Calculated properties

ωB97X-D3(BJ) run on gaseous In(NMe2)2, name: bis(dimethylamido)indium finished: zero-point energy = 4.426 eV
ωB97X-D3(BJ) run on gaseous ZrF4(OH2)⁻, doublet, in loosely held pieces, anion of: aquatetrafluorozirconium finished: zero-point energy = 0.860 eV, minimum harmonic frequency ω_min = 29 cm^-1, harmonic wavenumber of the highest-frequency mode = 3810 cm^-1
ωB97X-D3(BJ) run on gaseous SnMe2F2⁺, doublet, cation of: difluorodimethyltin finished: zero-point energy = 2.019 eV
ωB97X-D3(BJ) run on gaseous ReO(NH2)⁻, doublet, anion of: amidooxorhenium (remark: a ground state's spin is unsure) finished: zero-point energy = 0.706 eV, minimum harmonic frequency ω_min = 153 cm^-1, harmonic wavenumber of the highest-frequency mode = 3682 cm^-1
ωB97X-D3(BJ) run on gaseous Zr(CH2SiMe3)Cl3⁺, doublet, rearranged, cation of: trichloro(trimethylsilylmethyl)zirconium finished: zero-point energy = 3.834 eV
ωB97X-D3(BJ) run on gaseous SnF4(C2H4)⁺, doublet, in loosely held pieces, cation of: (ethylene)tetrafluorotin finished: zero-point energy = 1.630 eV
ωB97X-D3(BJ) run on gaseous MnMe(CO)4⁻, doublet, anion of: tetracarbonyl(methyl)manganese finished: zero-point energy = 1.879 eV
ωB97X-D3(BJ) run on gaseous GaEt⁺, doublet, cation of: ethylgallium finished: zero-point energy = 1.719 eV, minimum harmonic frequency ω_min = 150 cm^-1, harmonic wavenumber of the highest-frequency mode = 3181 cm^-1
ωB97X-D3(BJ) run on gaseous Sb(SiMe3), name: (trimethylsilyl)antimony finished: zero-point energy = 3.050 eV
ωB97X-D3(BJ) run on gaseous RuBr(CO)2, name: bromodicarbonylruthenium finished: zero-point energy = 0.480 eV, minimum harmonic frequency ω_min = 42 cm^-1, harmonic wavenumber of the highest-frequency mode = 2173 cm^-1
ωB97X-D3(BJ) run on gaseous GeH3(OMe), name: methoxygermane finished: zero-point energy = 1.790 eV
ωB97X-D3(BJ) run on gaseous BCl2(PH3)⁻, singlet, anion of: dichloro(phosphine)boron finished: zero-point energy = 0.839 eV, minimum harmonic frequency ω_min = 147 cm^-1, harmonic wavenumber of the highest-frequency mode = 2149 cm^-1
ωB97X-D3(BJ) run on gaseous HfCl4(AsH3)⁺, doublet, cation of: (arsine)tetrachlorohafnium finished: zero-point energy = 0.812 eV
ωB97X-D3(BJ) run on gaseous c-C5H10⁺, doublet, cation of: cyclopentane finished: zero-point energy = 3.711 eV
ωB97X-D3(BJ) run on gaseous MgH(NHMe), name: hydrido(methylamido)magnesium finished: zero-point energy = 1.588 eV, minimum harmonic frequency ω_min = 145 cm^-1, harmonic wavenumber of the highest-frequency mode = 3589 cm^-1
ωB97X-D3(BJ) run on gaseous Ru(CO), name: carbonylruthenium finished: zero-point energy = 0.207 eV
ωB97X-D3(BJ) run on gaseous WHCl2⁺, triplet, cation of: dichlorohydridotungsten finished: zero-point energy = 0.243 eV
ωB97X-D3(BJ) run on gaseous SiCl3(OCH2CF3)⁻, doublet, anion of: trichloro(2,2,2-trifluoroethoxy)silane finished: zero-point energy = 1.430 eV
ωB97X-D3(BJ) run on gaseous CoCl2(PH3), name: dichloro(phosphine)cobalt finished: zero-point energy = 0.803 eV, minimum harmonic frequency ω_min = 54 cm^-1, harmonic wavenumber of the highest-frequency mode = 2537 cm^-1
ωB97X-D3(BJ) run on gaseous SiH2(tBu)⁺, singlet, cation of: (tert-butyl)dihydridosilicon finished: zero-point energy = 3.763 eV
ωB97X-D3(BJ) run on gaseous PH2⁻, singlet, anion of: phosphorus dihydride finished: zero-point energy = 0.357 eV
ωB97X-D3(BJ) run on gaseous Zr(O)H2, name: dihydridooxozirconium finished: zero-point energy = 0.358 eV
ωB97X-D3(BJ) run on gaseous Hf(OMe)2⁺, doublet, cation of: dimethoxohafnium finished: zero-point energy = 2.292 eV
ωB97X-D3(BJ) run on gaseous Sc(vinyl)Cl2⁺, doublet, rearranged, cation of: dichloro(vinyl)scandium finished: zero-point energy = 1.131 eV, minimum harmonic frequency ω_min = 54 cm^-1, harmonic wavenumber of the highest-frequency mode = 3190 cm^-1